Computed values

compound  symmetry  theory  remark  energy of mixing from RbAu3Si and RbAu3Sn in the R3m structure [meV/atom]
SnAu6Rb2Si  R3m, rhombohedral  TM  doubtful: the cell and its end members may not have kept one structure  -9.000